Simulation summary

Task: estimate the band alignment (HSE06, as a correction to r²SCAN+rVV10) result for the (0001) surface of SrCd2Br6 [R-3].
Answer: HSE06 limiting barrier height for carriers from CdTe 0.31 eV, HSE06 conduction band offset relative to CdTe for the most stable surface 0.31 eV and HSE06 valence band offset (hole barrier) from CdTe at the most stable surface 2.32 eV